{"compound": "Cd2Mg4S5Se", "space_group": "P3m1", "method": "DFT (r2SCAN)", "electron effective mass [m0]": 0.27}
{"compound": "Ba2Mo3O8", "space_group": "C2/m", "method": "PET-OMat-S (machine-learned potential)", "min. optical phonon freq. at Γ (imag. as negative) [cm^-1]": -442.2}
{"compound": "ZnHg3STe3", "space_group": "Pmm2", "method": "PET-OMAD-S (machine-learned potential)", "remark": "without LO-TO splitting", "highest optical phonon frequency at Γ [cm^-1]": 240}
{"compound": "Sc2Hf2O7", "space_group": "Fd-3m", "method": "DFT (r2SCAN)", "remark": "doubtful", "directionally averaged hole effective mass (harmonic mean) [m0]": 1.102}